DFT results

Nb2Fe3Ni in R-3m, No. 166 / DFT (r2SCAN) / net moment 0.0 μB/atom
ZrZnIn in Cmmm, No. 65 / DFT (r2SCAN) / mean interband ε2 from 800 to 2500 nm 33
CsBBr4 in Cmcm, No. 63 / r2SCAN + spin-orbit coupling / valence spin splitting 0.00 meV / valence spin splitting coefficient α 0.00 eV Å / conduction spin splitting 0.00 meV / conduction spin splitting coefficient α 0.00 eV Å
Mn2IrS6 in P-1, No. 2 / r2SCAN+rVV10 / hole density of states mass 1.4 m_e / effective density of valence states at 300 K 4e+19 per cm³ / distance to the next valence band of its spin 0.07 eV